Simulation summary

## zinc-blende indium phosphide, P_In–Si_In pair, charge +1, Cs symmetry, local vibrational mode: the 7th highest of 10 found about its light atoms, in a phonon gap
r2SCAN results
remark: the defect has a further local mode, which wasn't calculated; further local modes may be missing
share of the mode's kinetic energy (on a P 2.33 Å from the defect's Si): 0.03
share of the mode's kinetic energy (on a P 2.29 Å from the defect's P, the lower in share of 2 such): 0.02
share of the mode's kinetic energy (on a nearby In): 0.02
angle of the motion from a ⟨110⟩ direction (for the defect's P): 14 degrees

## OH-covered monoclinic HfO2(-111) (2.3 terminal OH nm⁻², 2.3 bridging OH nm⁻²), band of the O-H stretch of hydrogen-bonded OH bonded to two Hf (one mode per cell) at the reacting site before the step O-H* + O-HfCl3* → (O)2HfCl2* + HCl (earlier: HfCl4 binds at O-H and loses Cl as HCl), 1.3 nm² cell
r2SCAN+rVV10 results
remark: not checked against measurements
infrared intensity (per cell, field normal to the surface): 28 km/mol

## amorphous HfO2 on amorphous InGaZnO4, O atom (bonded to 1 O at 1.48 Å and 3 Hf at 2.18 to 2.66 Å; 5.3 Å from the defect's centre; 4.0 Å into the amorphous HfO2 from the interface) at an O vacancy with added 2 F (charge +2; 0.9 Å into the amorphous HfO2 from the interface) in a stack
HSE06 results
remark: one small model of the interface; includes a wider rearrangement of the stack; atoms move off their sites
intrinsic-atomic-orbital (IAO) charge of O (ground state): -0.44 e

## amorphous InGaZnO4 of low density (5.53 g/cm³), O atom (bonded to 1 In, 1 Ga and 1 Zn; 3.73 Å from the defect) at an O vacancy holding one H (charge +1; as H on metal; the missing O was bonded to 3 In and 1 Ga; nearest metals Ga at 1.9 Å, In at 2.3 Å, In at 2.4 Å, In at 2.5 Å and In at 3.0 Å)
HSE06 on r2SCAN geometries results
remark: such values missed their lab check; a learned potential made the glass
quadrupole coupling C_Q of ¹⁷O: 5.72 MHz

## reaction AlH(hfac)* → Al(hfac)* + H* on Ru(0001), hfac: hexafluoroacetylacetonate
r2SCAN+rVV10//rev-vdW-DF2 results
remark: the same calculation in rev-vdW-DF2 missed its lab check
activation barrier from the adsorbed reactant: 0.08 eV

## the gas-phase dissociative electron attachment e⁻ + AlCl2(StBu) → AlCl(StBu) + Cl⁻
ωB97M-V//ωB97X-D3(BJ) results
remark: not checked against measurements
thermochemical threshold energy at 0 K: 1.49 eV

## WHCl4* → WCl4* + H* on W(110)
harmonic transition-state theory on r2SCAN+rVV10//rev-vdW-DF2 results
remark: the same calculation in rev-vdW-DF2 missed its lab check on barriers
log10 of the forward rate constant in s⁻¹ (200 °C): 9.8
log10 of the forward rate constant in s⁻¹ (300 °C): 10.4
log10 of the forward rate constant in s⁻¹ (400 °C): 10.9
log10 of the backward rate constant in s⁻¹ (300 °C, per site at unit coverages): 6.6

## amorphous Si3N4 with 4.3×10¹⁴ cm⁻² NH2 and 4.3×10¹⁴ cm⁻² NH, MoO2Cl2 adsorbed on a full inhibitor layer of butyltrihydroxysilane (bound by Si(nBu)(OH)3 + NH2* → SiC4H11O3* + NH3; 3.4 per nm²), less one molecule per cell,, 1.16 nm² cell
transition-state theory on r2SCAN+rVV10 results
remark: not checked against measurements; one patch of a glass that a learned potential made; the reference layer relaxed to a lower form; the slab has a lower form; with estimated vibrations
Arrhenius activation energy of molecular desorption (400 °C): 1.26 eV
log10 of the prefactor of molecular desorption in s⁻¹ (400 °C): 18.1
log10 of the rate constant of molecular desorption in s⁻¹ (250 °C): 6.0
log10 of the rate constant of molecular desorption in s⁻¹ (400 °C): 8.7
log10 of the rate constant of molecular desorption in s⁻¹ (550 °C): 10.4

## gas-phase reaction MoF6 + SiH3NHSiH3 → Mo(N(SiH3)2)F5 + HF, second reactant: a molecular model of an imide bridge; surface modeled: silicon nitride
r2SCAN-D4//ωB97X-D3(BJ) results
remark: not checked against measurements
activation enthalpy at 298 K (from separated reactants, singlet path): 74.8 kJ/mol

## gaseous ClO, name: chlorine monoxide
ωB97M-V//ωB97X-D3(BJ) results
O 2p share of the orbital emptied by vertical ionization: 59 %
Cl 3p share of the orbital emptied by vertical ionization: 40 %
root-mean-square radius of the orbital emptied by vertical ionization: 1.3 Å

## surface reaction Mo(NH2)F2(ads) → Mo(NH)F2(ads) + H(ads) on the Mo/N-terminated (001) plane of β-Mo2N
RPBE//rev-vdW-DF2 results
activation barrier from the adsorbed reactant: 1.14 eV

## C2H6(a) → C2H5(a) + H(a) on Al3Sc(111)-Al/Sc
harmonic transition-state theory on r2SCAN+rVV10//rev-vdW-DF2 results
remark: the same calculation in rev-vdW-DF2 missed its lab check on barriers
log10 of the forward rate constant in s⁻¹ (200 °C): -0.7
log10 of the forward rate constant in s⁻¹ (300 °C): 1.5
log10 of the forward rate constant in s⁻¹ (400 °C): 3.1
log10 of the backward rate constant in s⁻¹ (300 °C, per site at unit coverages): 2.3
log10 of the reaction probability per collision from the gas (300 °C): -10.3

## F2(ads) on surface-fluorinated wurtzite-structure ZnO(10-10) with 11.9 F per 100 Å², coverage 0.75 per nm², intact
r2SCAN+rVV10 results
remark: the surface is metastable, as it has a lower form; at best metastable, as a reacted form is lower in r2SCAN+rVV10
shortest nonbonded distance from adsorbate F to surface Zn: 2.70 Å
largest change in F-F bond length on adsorption: 0.014 Å

## isolated neutral N–Mg diatomic system, lowest electronic state found, relative to the separate atoms
scalar-relativistic MP2 results
remark: not checked against measurements
interaction energy (0.07 Å apart): 10907.6 eV
interaction energy (0.1 Å apart): 6479.4 eV
interaction energy (0.125 Å apart): 4547.4 eV
interaction energy (0.15 Å apart): 3353.9 eV
interaction energy (0.2 Å apart): 2033.8 eV
interaction energy (0.25 Å apart): 1341.6 eV

## non-crystalline In–Ga–Zn oxide with [In]:[Ga]:[Zn] = 5:1:6, O atom (neighbours In at 2.13 Å (which has 6 O), In at 2.20 Å (6 O), In at 2.25 Å (6 O), In at 2.30 Å (6 O)), defect-free, quenched sample 3, rearranged to a lower form, 1 eV broadening, energy scale calibrated to ZnO's measured peak
LAK with a full core hole on r2SCAN geometries results
remark: such values missed their lab check; a learned potential made the glass
onset of the O K-edge absorption (where the cross-section reaches 0.25 Mb): 531.60 eV
centroid of the O K-edge absorption (over 528 to 548 eV): 537.89 eV
peak energy of the O K-edge absorption (1st of 3 peaks): 533.1 eV
peak energy of the O K-edge absorption (2nd of 3 peaks): 535.5 eV
peak energy of the O K-edge absorption (3rd of 3 peaks): 537.9 eV

## gas-phase reaction SeH(NEt2) → SeH(NHEt) + C2H4
CCSD(T)//PBE0-D3(BJ) results
remark: not checked against measurements
reaction enthalpy at 298 K: 81.1 kJ/mol

## CH3CH(CH3)OH* dissociation to CH3CH(CH3)O* + H* on CO/Rh(111) with 9.9 CO species/nm², 1.01 nm² cell
harmonic transition-state theory on RPBE//rev-vdW-DF2 results
remark: may be too fast, as any rise to the separated fragments isn't counted
log10 of the reaction probability per collision from the gas (300 °C, if the layer doesn't block it): -26.8

## F2 on hydroxylated h-La2O3(0001) (10.0 OH/nm²), coverage 0.83 per nm², reacted: split into 2 × F (on La), 1 F-F bond opened
r2SCAN+rVV10 results
remark: one of several forms of this termination; the surface is metastable, as it has a lower form
nonlocal dispersion term of the adsorption energy: -0.16 eV

## MoF4⁻ + OH channel of dissociative attachment to MoF4(OH) in the gas phase
CCSD(T)//ωB97X-D3(BJ) results
remark: not checked against measurements; some of this molecule's thresholds have a large triples correction
thermochemical threshold energy at 0 K: 0.87 eV

## C dangling bond (backed by three C, a C on a Si site of the top layer) with P in place of the C near the interface of SiO2 on the polar faces of 4H-SiC (model 4), 1.1 Å into the 4H-SiC from interface 1, the Si face, (0001), of 4H-SiC against SiO2
HSE06 results
remark: one site in one model; one charge is only metastable; this method missed its lab check
transition level above valence band of 4H-SiC (+2/+1): -0.15 eV

## Heusler Ni2ZrGa [Fm-3m, no. 225], r2SCAN structure
r2SCAN with spin–orbit coupling + Boltzmann transport with a constant mean free path results
remark: the same calculation in r2SCAN missed its lab check; the lattice has imaginary phonons at 295 K in one or more functionals; the mean Hall coefficient's sign depends on the scattering that is assumed
ordinary weak-field Hall coefficient at 295 K (negative if electron-like): -0.205 ×10⁻¹⁰ m³/C

## gaseous Sn(C4H10Se)2Cl4 (C4H10Se has SMILES CC[Se]CC), from the crystal with space group P21/c, 2 formula units per primitive cell
rev-vdW-DF2 results
dipole moment: 1.32 D
lowest harmonic wavenumber: 17 cm-1
mean Sn-Cl bond length: 2.448 Å
mean Sn-Se bond length: 2.787 Å

## anion dissociation (MoI4⁻ → MoI3 + I⁻, gas phase)
ωB97M-V//ωB97X-D3(BJ) results
remark: not checked against measurements
dissociation energy at 0 K: 2.39 eV

## hydrogen-terminated Si0.5Ge0.5 (100)-(2×1) with singly capped dimer atoms, modified by adding 2.4 × 10¹⁴ cm⁻² of HCl, recoil ejection of GeH2 from the surface, kick along the outward normal to the group GeH2 as a whole, which has 2 Ge-Ge bonds to the surface and whose Ge lies 3.11 Å below the highest atom, 1.22 nm² cell at 0 K, one trajectory after a recoil of 5.174 eV
r2SCAN molecular dynamics results
magnetic moment within the GeH2's atomic spheres (at 248.9 fs): 0.00 μB
magnetic moment within the GeH2's atomic spheres (at 304.2 fs): 0.00 μB
magnetic moment within the GeH2's atomic spheres (at 359.31 fs): 0.00 μB

## B1 lutetium monosulfide, averaged over orientations, single crystal with fully diffuse surfaces
RPBE + a Boltzmann size-effect model results
remark: not checked against measurements; its bulk resistivity comes from a calculation that missed its lab check; the phonons aren't converged
square-wire resistivity at 295 K (5 nm wide): 53.1 μΩ cm
square-wire resistivity at 295 K (10 nm wide): 43.3 μΩ cm
square-wire resistivity at 295 K (20 nm wide): 38.7 μΩ cm
square-wire resistivity at 295 K (50 nm wide): 36.2 μΩ cm

## neutral Si–N hydrolysis of Si(NHSiH3)2(NH2)-NHSiH3 (Si3N4 cluster model) in water, 3 further explicit waters, in pure water, associative path
ωB97M-V/C-PCM//B3LYP-D4 results
remark: this method missed its lab check; the change with temperature is unreliable; ωB97M-V's Si-N barriers are far below those from measured etch rates
log10 of the Eyring rate per bond in s⁻¹ (80 °C, in pure water): -2.0
log10 of the Eyring rate per bond in s⁻¹ (160 °C, in pure water): -1.0

## Σ5 (210)[001] symmetric tilt coincidence-site-lattice boundary in CsCl-type RuAl with Cl occupying the Ru site, one solute atom per 1.19 nm²
r2SCAN results
remark: not checked against measurements; the host has moments that may be an artifact
Rice-Wang change in the work of separation per solute atom (negative if embrittling) (solute at its most stable site on either fracture surface): -3.26 eV
change in the work of separation per area (solute at its most stable site on either fracture surface): -0.44 J/m²
free-surface segregation energy from a substitutional site in bulk RuAl (negative if bound) (solute at its most stable site on either fracture surface): -4.63 eV

## OH-covered a-SiO2 with 4.1 OH nm⁻², reaction O-H* + Si(OEt)4 → O-Si(OEt)3* + EtOH (first ligand exchange), 1.45 nm² cell
transition-state theory on ωB97M-V//r2SCAN+rVV10 results
remark: r2SCAN+rVV10 missed its lab check on barriers; one patch of a glass that a learned potential made
log10 of the rate constant of crossing the barrier in s⁻¹ (from the adsorbed state, 100 °C): -6.0
log10 of the rate constant of crossing the barrier in s⁻¹ (from the adsorbed state, 200 °C): -2.1
log10 of the rate constant of crossing the barrier in s⁻¹ (from the adsorbed state, 300 °C): 0.5
log10 of the rate constant of crossing the barrier in s⁻¹ (from the adsorbed state, 400 °C): 2.3

## monoclinic AuAl [P21/m, no. 11], migration of a lattice Al atom into a neighboring V_Al site, 2.99 Å jump with fractional vector 0.16, -0.5, 0.36, from the 2e Al site whose nearest neighbor is Au at 2.61 Å to an equivalent one, cell with β = 92°
RPBE + a wind-force scattering model results
remark: the same calculation in r2SCAN missed its lab check
electron-wind coefficient K, the wind's effective charge times the resistivity (negative if pushed along the electron flow) (current along the jump): -68 μΩ cm

## cubic copper [Fm-3m, no. 225], P bound to a monovacancy, vacancies in equilibrium, under 1 bar each of PH3 and H2, if no compound forms
RPBE on rescaled r2SCAN geometries results
remark: not checked against measurements
log10 of the solubility in P atoms per host atom (100 °C): -3.0

## alpha-Al2O3 [R-3c], Ga on Al's site next to interstitial O, charge -2
r2SCAN results
remark: such values missed their lab check
initial-state O 1s binding-energy shift from the perfect crystal (one atom 0.3 Å from the defect's centre): -2.02 eV
initial-state O 1s binding-energy shift from the perfect crystal (one atom 1.8 Å from the defect's centre): -2.11 eV
initial-state O 1s binding-energy shift from the perfect crystal (one atom 2.4 Å from the defect's centre): -1.27 eV
initial-state O 1s binding-energy shift from the perfect crystal (one atom 2.5 Å from the defect's centre): -0.98 eV
initial-state O 1s binding-energy shift from the perfect crystal (one atom 3.2 Å from the defect's centre): -0.24 eV
initial-state O 1s binding-energy shift from the perfect crystal (one atom 3.4 Å from the defect's centre): -1.55 eV

## an isolated pair of neutral Si and Cu atoms, lowest electronic state found, relative to the separate atoms
scalar-relativistic MP2 results
remark: not checked against measurements
interaction energy (0.2 Å apart): 7746.6 eV
interaction energy (0.25 Å apart): 4892.0 eV
interaction energy (0.3 Å apart): 3193.9 eV
interaction energy (0.35 Å apart): 2164.8 eV
interaction energy (0.4 Å apart): 1505.6 eV
interaction energy (0.45 Å apart): 1076.4 eV